Simulation summary

compound, system, theory, remark, adsorption energy (negative if bound) [eV]
"CO adsorbed on hydroxylated α-Al₂O₃(0001), with 5.1 terminal OH and 5.1 bridging OH per nm²", "undissociated, 0.73 molecules/nm²", rev-vdW-DF2//r²SCAN+rVV10, not checked against measurements, -0.25